Calculations on orthorhombic AuLaBaS3 [Pnma] with r²SCAN+rVV10 yield an atomic volume of 25.6 Å3/atom.
Calculations on tetragonal Ag2Rb2F5 [P4/mmm] with r2SCAN yield an atomic volume of 18.0 Å3/atom.